half-Heusler NbRuSb by PBEsol → VRH shear modulus G 71.01 GPa, VRH Young's modulus 189.0 GPa, elastic stiffness coefficient c11 282.3 GPa, elastic stiffness coefficient c12 138.0 GPa, elastic stiffness coefficient c44 70.25 GPa
HfScN2 (P4/mmm) by PET-OMAD-S (machine-learned potential) → VRH shear modulus G 176.4 GPa, VRH Young's modulus 420.0 GPa, highest Γ-point phonon frequency of the simulation cell 531.5 cm⁻¹, mixing enthalpy with respect to Fm3̄m HfN and Fm3̄m ScN -79.20 meV atom⁻¹, Hill-averaged Poisson ratio 0.190, vL (polycrystal) 7.029 km s⁻¹
cubic CoOs₃Al₄ (No. 229) by PET-OMAD-S (machine-learned potential) → VRH shear modulus G 112.4 GPa, VRH Young's modulus 288.7 GPa, highest Γ-point phonon frequency of the simulation cell 386.4 cm⁻¹, mixing enthalpy with respect to Pm3̄m OsAl and Pm3̄m CoAl 12.35 meV atom⁻¹, Hill-averaged Poisson ratio 0.284, vL (polycrystal) 5.624 km s⁻¹
RuWMo2 (Fm-3m) by PET-OMAD-S (machine-learned potential) → VRH shear modulus G 80.59 GPa, VRH Young's modulus 220.5 GPa, elastic stiffness coefficient c11 346.7 GPa, elastic stiffness coefficient c12 245.3 GPa, elastic stiffness coefficient c44 109.9 GPa, Hill-averaged Poisson ratio 0.368
zinc-blende BeS (No. 216), -0.5% uniaxial strain along [110] by PBEsol → VRH shear modulus G 66.50 GPa, VRH Young's modulus 162.9 GPa, elastic strain energy 0.237 meV atom⁻¹, uniaxial normal stress (compression negative) -0.863 GPa, Hill-averaged Poisson ratio 0.225
cubic ZnCd₃Te₄ (No. 215) by PET-OMAD-S (machine-learned potential) → VRH shear modulus G 16.08 GPa, VRH Young's modulus 42.81 GPa, highest Γ-point phonon frequency of the simulation cell 168.2 cm⁻¹, mixing enthalpy with respect to F4̄3m CdTe and F4̄3m ZnTe 6.550 meV atom⁻¹, Hill-averaged Poisson ratio 0.331, vL (polycrystal) 3.309 km s⁻¹
rhombohedral TlBiS₂ (No. 166) by PET-OMAD-S (machine-learned potential) → VRH shear modulus G 21.75 GPa, VRH Young's modulus 55.83 GPa, elastic stiffness coefficient c11 77.81 GPa, elastic stiffness coefficient c12 23.84 GPa, elastic stiffness coefficient c13 31.88 GPa, elastic stiffness coefficient c33 57.87 GPa
BaAlSiH (P3m1) by PET-OMAD-S (machine-learned potential) → VRH shear modulus G 36.91 GPa, VRH Young's modulus 88.61 GPa, elastic stiffness coefficient c11 120.2 GPa, elastic stiffness coefficient c12 33.33 GPa, elastic stiffness coefficient c13 25.48 GPa, elastic stiffness coefficient c33 60.78 GPa